Computed values

* wurtzite GaN (space group P6₃mc), (Sc_Ga + As_N) complex, charge +2, spin 1, about Cs symmetry, nucleus: N with 4 Ga at 1.91 to 1.97 Å, 3.23 Å from the atom with the most spin, mean of 4 alike: r2SCAN on HSE06 geometries (remark: in a test radical the isotropic part was over 25% off the all-electron value) isotropic ¹⁴N hyperfine coupling a 4.68 MHz, axial ¹⁴N hyperfine coupling b (A∥ = a + 2b) 2.54 MHz